First-principles data

We ran r2SCAN on HSE06 geometries on P on Al's site in α-Al2O3 (R-3c) (charge -3, spin 1/2, about C1 symmetry) (remark: this charge is never the stable one) and found that its combined contribution of all aluminum atoms to the net spin magnetisation is 0.06 electrons, its combined contribution of all oxygen atoms to the net spin magnetisation is 0.37 electrons and its combined contribution of all phosphorus atoms to the net spin magnetisation is 0.57 electrons.